Computed values

Ga2AlP3 in P3m1, +2% biaxial strain in the (0001) plane, other dimensions held; HSE06@PBE; theoretical band gap 2.2 eV
diantimony trisulfide, freestanding sheet; PBE0@PBE; E_vac − E_VBM 6.5 eV
Ga₂InAs₂Sb in P3m1; r²SCAN+rVV10; average volume per atom 26 A^3/atom
TiZrHf₂O₈ in Pmm2, under 3 GPa pressure; SCAN (remark: doubtful); conduction-band effective mass 3.34 m0
Zn₂HgCdS₄ in P3m1, under 2 GPa pressure; DFT (PBE) (remark: without LO-TO splitting); ω_max(Γ) 334 cm-1
AlGa₆As₆Sb in Cm, +0.8% (001) biaxial strain; DFT (PBEsol); energy relative to the unstrained structure 1.114 meV atom⁻¹; mean in-plane stress (negative in compression) 0.961 GPa
In₂Hf₃Sr₃C₂ in P4̄m2; PET-OMat-S (machine-learned potential); lowest optical-branch frequency at the BZ center (negative for an imaginary mode) -300.2 cm-1
SnSi₃CGe₃ in R3m; PET-OMat-S (machine-learned potential); bulk modulus K 78 GPa
V₂CsP₂ in I4/mmm; DFT (PBEsol); density of electronic states g(E) within roughly 0.2 eV on either side of the Fermi level 0.941 states/eV per atom
Al₄ZnCdO₈ in F4̄3m; WC; average volume per atom 10 A^3/atom
FeCo₂Si in Fm3̄m; LAK; total magnetic moment per atom 1.5 Bohr magnetons per atom; vs observed: saturation moment per atom = 1.48 μB (full Heusler)
Al₂YLaO₆ in Imm2; GW (G₀W₀@PBE); theoretical band gap 6.1 eV